Computed values

## amorphous HfO2 with 6.7 OH per nm², carrying the product of O-H* + RuO4 → O-RuO3(OH)*, reaction RuO3(OH)* + H2 → RuHO2(OH)2*, 1.19 nm² cell
r2SCAN+rVV10 results
remark: one patch of a glass that a learned potential made; other bonds change too
d(H–O) of the new bond in the product: 0.97 Å
d(Ru–H) of the new bond in the product: 1.59 Å

## short-circuited Ta(111)/wurtzite Al0.67Sc0.33N(0001)/Ta(111) capacitor, 8 cation planes thick, ordered alloy with zigzag chains of the rarer cation, bcc Ta strained to fit the film, single domain
TASK on r2SCAN+rVV10 geometries results
remark: the same calculation in r2SCAN+rVV10 missed its lab check; the electrode is strained by up to 5.3%; an electrode reconstructed; an interface reacted; includes any change in the interface's bonding
switching-induced shift of the electron injection barrier (P away from minus toward the electrode): 0.50 eV

## a-In-Ga-O (cation ratio In:Ga = 3:1), O atom (bonded to 3 In and 1 Ga; 3.56 Å from the defect) at interstitial H (charge -1; as a hydroxyl; nearest metals In at 2.7 Å, In at 2.7 Å, In at 2.7 Å, In at 2.8 Å and In at 2.9 Å)
r2SCAN results
remark: such values missed their lab check; a learned potential made the glass; it may ionize in a larger cell; metals trap two of the electrons, and in HSE06 such forms are almost never as stable as charge +1
oxygen-17 quadrupolar coupling C_Q: 3.02 MHz
η_Q: 0.37

## single gas-phase pair of neutral Ge and Se atoms, lowest electronic state found, classical scattering by the repulsive part of the potential, by centre-of-mass energy
scalar-relativistic Hartree-Fock results
remark: not checked against measurements
σ_m at 100 eV: 3.96 Å²
σ_m at 300 eV: 2.44 Å²
σ_m at 1000 eV: 1.37 Å²
σ_m at 3000 eV: 0.710 Å²

## amorphous indium gallium oxide (1:5 In:Ga) with one O replaced by Cl, at an O site originally bonded to Ga at 1.84 Å, Ga at 1.84 Å, Ga at 1.92 Å, Fermi level at the conduction band minimum, against ½Cl2 and ½O2
DD-PBE0 results
remark: a learned potential made the glass; not checked against measurements; one site in one model; includes a lasting rearrangement of the glass
formation energy at charge +1: 3.38 eV
formation energy at charge -1: 2.34 eV

## gas-phase dipolar dissociation e⁻ + RuCl2(NH2) → RuCl2⁻ + NH2⁺ + e⁻
PBE0-D3(BJ)//ωB97X-D3(BJ) results
remark: not checked against measurements
thermochemical onset at 0 K: 10.79 eV

## O vacancy with added N near the amorphous Al2O3/amorphous SiO2 interface, 1.2 Å into the amorphous Al2O3 from interface 1
r2SCAN results
remark: one site in one model; the same calculation in HSE06 missed its lab check
0/-1 trap level above the valence band edge of amorphous Al2O3: 1.49 eV

## one manganese atom on free-standing monolayer 1H-TaS2 with one tantalum vacancy
rev-vdW-DF2 results
remark: not checked against measurements; the atom falls into the opening, which then holds it; a hop in from further out wasn't calculated; leaving the opening costs more
E_b for penetration through the sheet, from the landing site: 0.00 eV

## wurtzite AlN alloyed with Zn and Si at 8.33% and 8.33% of the cation sites, respectively, (0001) film at -2% biaxial strain, one quasi-random Al40Zn4Si4N48 cell, single domain
r2SCAN results
remark: the same calculation in r2SCAN+rVV10 missed its lab check
clamped-film piezoelectric coefficient d33,f along the film normal: 2.34 pm/V

## splitting of GaF2(H2O)-OGa(OH)2(H2O) (Ga2O3 model cluster) at the Ga–O bond by H2O2 (its O–O bond remaining unbroken) under aqueous conditions, 3 further explicit waters, etchant at 1 mol/L, a path on which the metal first binds the new group
ωB97M-V/SMD//B3LYP-D4 results
remark: this method missed its lab check; includes the metal's uptake of water; the metal may hold too few waters; forms with a further bridge, which can be much lower, were left out
electronic energy ΔE of the prereaction complex referenced to the free reactants: -89.4 kJ mol⁻¹
electronic energy of the Ga–O bond-forming first transition state with respect to the separated reactants: -82.8 kJ mol⁻¹
reaction intermediate electronic energy (bond not yet cleaved, incoming non-water group coordinated to the metal, zero at infinitely separated reactants): -92.7 kJ mol⁻¹
electronic energy of TS2 (Ga-O bond cleavage) relative to the separated reactants: -48.4 kJ mol⁻¹
electronic energy ΔE of the product complex referenced to the free reactants: -56.9 kJ mol⁻¹

## (101) surface of α-cristobalite SiO2 with a single-silanol density of 4.9 nm⁻², C atom (in a molecule with no bond to the surface; bonded to 3 F and C; one of 2 alike) of intact adsorbed hexafluoroacetylacetone (enol), coverage 0.61 per nm²
r2SCAN ΔSCF on r2SCAN+rVV10 geometries results
remark: not checked against measurements
C 1s core-level shift with respect to the C atom of gaseous hexafluoroacetylacetone that is bonded to 3 F and C and lies 1.32, 1.34, 1.35 and 1.54 Å from its heavy neighbours: 0.02 eV
initial-state part of the C 1s shift (relative to C bonded to 3 F and C in gaseous Hhfac, 1.32, 1.34, 1.35 and 1.54 Å from its heavy neighbours): 0.62 eV
final-state (screening) part of the C 1s shift (relative to C bonded to 3 F and C in gaseous Hhfac, 1.32, 1.34, 1.35 and 1.54 Å from its heavy neighbours): -0.60 eV

## otherwise H-covered Si(001)-2×1 with rebonded SB steps, reaction GeH4(g) → GeH3* + H* (dissociative adsorption) at two neighbouring rebonded atoms at a step's foot (bare Ge and bare Ge), 4.73 nm² cell
rev-vdW-DF2//r2SCAN+rVV10 results
remark: r2SCAN+rVV10 missed its lab check on barriers
E_a from the adsorbed state: 0.14 eV
E_TS relative to separated reactants: -0.31 eV
activation energy for the back reaction: 1.66 eV